r2SCAN run on LaPtAl (001) surface (#62), outermost layer Al, subsurface Pt finished: outer atoms move out from slab middle (Al) = -0.14 Å
r2SCAN run on EuPdGa3 (110) surface (#63), outermost layer Ga, subsurface 2 Ga finished: surface energy = 1.03 J/m²
r²SCAN with HSE06 band edges run on KPt2S3 (#166), hydrogen interstitial defect (H_i), in the growth regime where the defect forms most readily finished: formation energy with Fermi level at valence band top (charge +1) = 0.37 eV, formation energy with Fermi level at valence band top (charge 0) = 1.39 eV, formation energy with Fermi level at valence band top (charge -1) = 3.00 eV
HSE06 run on Ca3SnS4 (110) surface (#123), outermost layer Ca3SnS4, subsurface Ca3SnS4, from the bulk band edges finished: ionization energy = 3.34 eV
r2SCAN run on CsHg (001) surface (#2), outermost layer Hg, subsurface Cs finished: surface energy = 0.26 J/m²
r2SCAN run on YPt5Al2 (101) surface (#139), outermost layer half a layer of Pt, subsurface Pt and Al finished: work function = 4.71 eV
HSE06 run on CuMgZnF6 (100) surface (#102), outermost layer 3 F, subsurface CuMgZn, from the bulk band edges finished: electron affinity = 4.82 eV
HSE06 run on scheelite LuNbO4 (I41/a), Lu vacancy finished: transition level above valence band (-1/-3) = 1.37 eV, transition level below conduction band (-1/-3) = 3.98 eV
r2SCAN run on ZnPtAsO6 (10-12) surface (#163), outermost layer 2 O, subsurface O finished: tensile surface stress averaged over directions = 1.7 N/m
HSE06 run on CdGa2SnAs4 (101) surface (#121), outermost layer half a layer of Cd, subsurface As, from the bulk band edges finished: electron affinity = 4.34 eV
r²SCAN+rVV10 with HSE06 band edges run on GeSeS (#14), selenium-site vacancy (V_Se) finished: unpaired electrons (charge +2) = 0.00, unpaired electrons (charge 0) = 0.00, unpaired electrons (charge -1) = 1, unpaired electrons (charge -2) = 0.00
r2SCAN run on Co5Ni4 (100) surface (#139), outermost layer half a layer of CoNi2, subsurface Co2Ni finished: moment within spheres of topmost atoms (Ni) = 0.86 μB, moment within spheres of topmost atoms (Co) = 2.06 μB
r²SCAN+rVV10 run on NaGaBr4 (Pnma), (011) surface, ending in Br over Br and Br finished: surface energy = 0.12 J/m²
r²SCAN+rVV10 with HSE06 band edges run on C12H6Li2O4 (#14), nitrogen-for-oxygen substitution (N_O), Wyckoff 4e, x = 0.08, y = 0.04, z = 0.69, equilibrated with the competing phases the compound would decompose into finished: formation energy with Fermi level at valence band top (charge +1) = 3.60 eV, formation energy with Fermi level at valence band top (charge 0) = 2.72 eV, formation energy with Fermi level at valence band top (charge -1) = 5.40 eV
r²SCAN+U run on Ni2SiO4 (#62), neutral oxygen-site vacancy (V_O), 4c site (0.06, 0.25, 0.72), under O-rich conditions finished: change of net moment = 0.0 μB
r²SCAN+rVV10 run on C6H12Cl2GeSe2 (110) surface (#36), outermost layer H, subsurface Ge finished: calculated gap at face = 2.67 eV
HSE06 run on ZnO (P63mc), Li migration by the interstitial mechanism, wurtzite, charge +1 finished: migration barrier (along [0 0 1]) = 0.65 eV
r²SCAN with HSE06 band edges run on CaTi2O4-type MgAl2O4, hydrogen interstitial defect (H_i), in the growth regime where the defect forms most readily (remark: further charges may be stable) finished: formation energy with Fermi level in mid gap = 1.87 eV
r²SCAN+rVV10 run on C34H18O20Sr5 (P-1), neutral H vacancy, site 2i at 0.37 0.64 0.36, H-rich finished: formation energy = 1.83 eV
r²SCAN+U run on blödite-type Na2Ni(SO4)2·4H2O (011) surface, outermost layer half a layer of O, subsurface half a layer of O, half a layer of O and Na, from the bulk band edges finished: electron affinity = 2.91 eV
r²SCAN with HSE06 band edges run on rutile TiO2 (P42/mnm), O vacancy, in the growth that favours it most (remark: further charges may be stable) finished: formation energy with Fermi level at valence band top (charge +2) = -4.43 eV, formation energy with Fermi level at valence band top (charge +1) = -1.27 eV
r2SCAN run on MgSe2O5 (010) surface (#60), outermost layer 2 O, subsurface 2 Se and MgO3 finished: tensile surface stress averaged over directions = 1.6 N/m
r2SCAN run on Tm3B5O12 (#53), self-trapped hole finished: trapping energy = 1.05 eV, level above valence band = 2.35 eV, distortion energy = 1.30 eV, hopping barrier = 0.36 eV
r²SCAN with HSE06 band edges run on chalcopyrite ZnSiAs2, arsenic interstitial (As_i), in the growth regime where the defect forms most readily finished: formation energy with Fermi level in mid gap = 3.49 eV
r²SCAN with HSE06 band edges run on Sr3MgPtO6 (#167), oxygen-site vacancy (V_O) (remark: further charges may be stable) finished: emission width at 300 K (electron capture at charge +1) = 0.59 eV
r²SCAN+rVV10 run on epsilon-InSe (#187), In and Se on each other's sites, charge: 0 (remark: ends as another defect, in which an exchanged atom lies far from the site that it was given) finished: energy to exchange two nearby atoms = 4.48 eV
r²SCAN with HSE06 band edges run on filled skutterudite CeFe4P12 (Im-3), Se on P's site, in the growth that favours it most finished: formation energy with Fermi level at valence band top (charge +1) = 0.76 eV, formation energy with Fermi level at valence band top (charge 0) = 1.66 eV
r2SCAN run on CaPd3V4O12 (#204) finished: nearest neighbours (V–O) = 1.94 Å, nearest neighbours (Pd–O) = 2.04 Å, nearest neighbours (Ca–O) = 2.56 Å
r²SCAN with HSE06 band edges run on PbTeO3 (P41), Ho on Pb's site finished: emission width at 300 K (hole capture at charge 0) = 0.70 eV
r²SCAN+U run on BaCo2V2O8 (I41/acd), (112) surface, ending in half a plane of O over O, half a plane of Ba2O2, V, Co, half a plane of O and O, from the bulk band edges finished: ionization energy = 6.67 eV
HSE06 run on tetragonal In2S3, tin-for-indium substitution (Sn_In), direct coordinates 0 0 0, Wyckoff symbol 8c (remark: further charges may be stable) finished: transition level above valence band (+1/0) = 1.85 eV, transition level below conduction band (+1/0) = 0.02 eV
r²SCAN+rVV10 run on RhOF (#59) finished: calculated band gap = 0.54 eV